Computed values

compound & symmetry & system & method & remark & result \\
\hline
interstitial oxygen near the interface of an Al$_{2}$O$_{3}$ layer on Ga-terminated GaAs(001) & - & 2.4 Å into the GaAs from interface 2, the lower cation-terminated (001) face of GaAs against Al2O3, bonded to 1 As + 1 Ga at charge 0, bonded to 4 Ga at charge -2 & HSE06 & one site in one model; a metastable level; its depth differs with its charge; this method missed its lab check; includes rebonding & ε$_{vert}$(-1→-2) − E$_{VBM}$(GaAs) 0.37 eV; relaxation energy after the vertical transition from charge -1 to -2 0.22 eV; 1D configuration coordinate offset ΔQ, charge states -1/-2 4.5 amu^½ Å \\
cubic BAs & F-43m & C migration by the interstitial mechanism, path: the lowest for long-range travel, charge -2 & HSE06 & an unconfirmed saddle; not checked against measurements & E$_{m}$ 1.61 eV; migration volume ΔV$_{m}$ = ∂E$_{m}$/∂P 0.0 Å3; dE_m/dε for in-plane biaxial strain, (001) plane (ε > 0 in tension, min. over orientations) -58 meV/%; highest slope of migration energy vs. tensile biaxial strain in the (001) plane among hop orientations 115 meV/%; (∂E$_{m}$/∂ε)_min over orientations, uniaxial stress along [110], tension positive -61 meV/%; maximum strain derivative of the migration barrier over orientations, uniaxial stress along [110] (tensile strain positive) 126 meV/% \\